Calculated properties

PdZrMoSe6 (Cm), neutral Se vacancy (site 5 of 6), 27-atom cell, from the pure elements; HSE06 hybrid DFT (remark: doubtful: it includes the strain energy of another functional's geometry); formation energy E_f 1.83 eV
Ca3ZnO4 (Cmmm), neutral O vacancy (next to 5 Ca and 1 Zn), 32-atom cell, from the pure elements; r2SCAN meta-GGA; formation energy E_f 6.29 eV
Hf3Ti2VN6 (P3m1), neutral N vacancy (site 4 of 6), 48-atom cell, from the pure elements; DFT (PBEsol) (remark: doubtful: the cells may differ in a second way, such as a distortion that only some of them made, so their differences needn't come from the stated change); formation energy E_f 2.96 eV
Y₈PSe₄S₃ (R3̄m, no. 166), v_Se× (site 2 of 2), 32-site supercell, all Δμ = 0 relative to the elemental phases; MACE-MPA-0 (machine-learned potential); formation energy E_f 3.84 eV
Nb15Ru (Pm-3m), neutral Nb vacancy (site 2 of 4), 32-atom cell, Nb-rich; PET-OMAD-S (machine-learned potential); formation energy E_f 2.25 eV
MoTlOI₄ (P1, no. 1), I_Tl×, 28-site supercell, all Δμ = 0 relative to the elemental phases; r2SCAN meta-GGA (remark: not the ground state; doubtful: it includes the strain energy of another functional's geometry); formation energy E_f 2.29 eV
Si7C3Ge4 (Cm), neutral Si vacancy (site 7 of 7), 42-atom cell, from the pure elements; r2SCAN+SOC (remark: doubtful: it includes the strain energy of another functional's geometry); formation energy E_f 1.58 eV
MnRuFeAl (R3m, no. 160), v_Mn×, 32-site supercell, all Δμ = 0 relative to the elemental phases; HSE06 hybrid DFT (remark: doubtful: it includes the strain energy of another functional's geometry); formation energy E_f 1.06 eV
La6GeBi2Te3 (C2/m), neutral Ge-on-Te antisite (site 2 of 2), 36-atom cell, from the pure elements; optPBE-vdW (remark: doubtful: it includes the strain energy of another functional's geometry); formation energy E_f 1.45 eV
LaY₃O₆ (R3, no. 146), v_Y× (site 3 of 3), 70-site supercell, all Δμ = 0 relative to the elemental phases; SevenNet-0 (machine-learned potential); formation energy E_f 10.99 eV
Ba₃Sc₂BiO₉ (P3̄m1, no. 164), Cᵢ×, 30-site supercell, all Δμ = 0 relative to the elemental phases; optB88-vdW (remark: doubtful: it includes the strain energy of another functional's geometry); formation energy E_f -0.98 eV
LiScPb2O6 (R3), neutral Li vacancy, 40-atom cell, from the pure elements; r2SCAN meta-GGA; formation energy E_f 5.85 eV